At the rev-vdW-DF2 level, AlCl adsorbed on RhAl(110) exposing both Al and Rh atoms (remark: this method missed its lab check) shows a ΔE_ads (negative for stable adsorption) of -3.03 eV and a formation energy relative to Al(s), HCl(g) and H2(g) of -2.65 eV.

At the r2SCAN+rVV10//rev-vdW-DF2 level, HCl on Al-terminated Al3Ti(110) (remark: the same calculation in rev-vdW-DF2 missed its lab check) shows a ΔE_ads (negative for stable adsorption) of -0.24 eV.